First-principles data

hexagonal zirconium molybdenum silicide ZrMoSi (space group P-62m) was studied in DFT (LDA) (remark: doubtful: it includes the strain energy of another functional's geometry), where its energy difference ΔE with respect to the Pnma phase equals 83.78 meV/atom.
cubic intermetallic LaAu (space group Pm-3m) was studied in AM05 (remark: doubtful: it includes the strain energy of another functional's geometry), where its energy difference ΔE with respect to the Pnma phase equals 57.59 meV/atom.
Within PBE0-1/3, CsPbBr3 (space group I4/mcm) (remark: doubtful: it includes the strain energy of another functional's geometry) is found to have an energy difference ΔE with respect to the Pnma phase of 1.67 meV/atom.
Within OFR2, orthorhombic intermetallic TaRh<sub>2</sub> (space group Cmcm) (remark: doubtful: it includes the strain energy of another functional's geometry) is found to have an energy difference ΔE with respect to the Pnma phase of 29.24 meV/atom.
Within rSCAN, orthorhombic intermetallic TaCo (space group Immm) (remark: doubtful: it includes the strain energy of another functional's geometry) is found to have an energy difference ΔE with respect to the Pnma phase of 50.06 meV/atom.
cubic carbon diselenide (space group Pa-3) was studied in PET-OMat-S (machine-learned potential) (remark: doubtful: it includes the strain energy of another functional's geometry), where its energy difference ΔE with respect to the Pnma phase equals -0.32 meV/atom.
carbon dioxide phase III was studied in DFT (LDA) (remark: doubtful: it includes the strain energy of another functional's geometry), where its energy difference ΔE with respect to the Pnma phase equals -5.07 meV/atom.
Within hybrid DFT (HSE06), hexagonal intermetallic ScPdGa (space group P-6m2) (remark: doubtful: it includes the strain energy of another functional's geometry) is found to have an energy difference ΔE with respect to the Pnma phase of 50.10 meV/atom.
beta-SnSe (space group Cmcm) was studied in DFT (LDA) (remark: doubtful: it includes the strain energy of another functional's geometry), where its energy difference ΔE with respect to the Pnma phase equals 0.21 meV/atom.
Within DFT (r2SCAN), hexagonal intermetallic ZrAuSn (space group P6<sub>3</sub>/mmc) is found to have an energy difference ΔE with respect to the Pnma phase of 24.73 meV/atom.
Within DFT (r2SCAN), MoCoSi (space group F-43m) is found to have an energy difference ΔE with respect to the Pnma phase of 255.3 meV/atom, a ν<sub>VRH</sub> of 0.322, a longitudinal acoustic velocity (polycrystalline average) of 6.830 km/s, a speed of sound (shear waves, polycrystal) of 3.498 km/s and a Debye temperature (elastic) of 484.1 K.
cubic intermetallic BaAu (space group Pm-3m) was studied in r2SCAN+D3(BJ) (remark: doubtful: it includes the strain energy of another functional's geometry), where its energy difference ΔE with respect to the Pnma phase equals 16.62 meV/atom.
Within LDA (VWN), trigonal BiSF (space group P3m1) (remark: doubtful: it includes the strain energy of another functional's geometry) is found to have an energy difference ΔE with respect to the Pnma phase of 70.82 meV/atom.
VS (space group Fm-3m) was studied in optPBE-vdW (remark: not the ground state; doubtful: it includes the strain energy of another functional's geometry), where its energy difference ΔE with respect to the Pnma phase equals 313.1 meV/atom.
Within LAK, cubic palladium monogermanide (space group F-43m) (remark: doubtful: it includes the strain energy of another functional's geometry) is found to have an energy difference ΔE with respect to the Pnma phase of 334.4 meV/atom.
Within vdW-DF-cx, cotunnite-type stannous chloride (initial structure: P21/c) is found to have an energy difference ΔE with respect to the Pnma phase of 0.04 meV/atom.
CaCd (space group Fd-3m) was studied in WC (remark: doubtful: it includes the strain energy of another functional's geometry), where its energy difference ΔE with respect to the Pnma phase equals 60.01 meV/atom.
ZrPdGe (space group P-6m2) was studied in DFT (LDA) (remark: doubtful: it includes the strain energy of another functional's geometry), where its energy difference ΔE with respect to the Pnma phase equals 104.5 meV/atom.
IrGe (space group P63mc) was studied in SCAN (remark: doubtful: it includes the strain energy of another functional's geometry), where its energy difference ΔE with respect to the Pnma phase equals 564.6 meV/atom.
Within vdW-DF-cx, NbNiSi (space group P4/nmm) (remark: doubtful: it includes the strain energy of another functional's geometry) is found to have an energy difference ΔE with respect to the Pnma phase of 40.51 meV/atom.
trigonal mercuric chloride (space group P-3m1) was studied in DFT (LDA) (remark: doubtful: it includes the strain energy of another functional's geometry), where its energy difference ΔE with respect to the Pnma phase equals -51.26 meV/atom.
Within rSCAN, cubic palladium monosilicide (space group Pm-3m) (remark: doubtful: it includes the strain energy of another functional's geometry) is found to have an energy difference ΔE with respect to the Pnma phase of 317.1 meV/atom.
Within r2SCAN+rVV10, hexagonal rhodium germanide (space group P6<sub>3</sub>mc) (remark: doubtful: it includes the strain energy of another functional's geometry) is found to have an energy difference ΔE with respect to the Pnma phase of 628.5 meV/atom.
NaTi2O4 (space group Fd-3m) was studied in PBEsol+SOC (remark: doubtful: it includes the strain energy of another functional's geometry), where its energy difference ΔE with respect to the Pnma phase equals 18.73 meV/atom.